Computed values

[r²SCAN] AuBa2Ni2 (space group Immm): theoretical E_gap = 0.0 eV
[HSE06] NiTe2Ti (space group Pmna): theoretical E_gap = 0.0 eV
[r²SCAN] Sr6Sc2Al4O15 (space group C2): theoretical E_gap = 4.8 eV
[r2SCAN+rVV10] CsLiNbCl6 (space group P-31c): theoretical E_gap = 0.5 eV
[HSE06] CsCuLa2SSe3 (space group Cmcm): theoretical E_gap = 1.9 eV
[HSE06] O6SrTcTe (space group P312): theoretical E_gap = 3.0 eV
[HSE06] InNb4Te4Se4 (space group R3m): theoretical E_gap = 1.0 eV
[r2SCAN+rVV10] As3Sr2 (space group Pnna): theoretical E_gap = 0.0 eV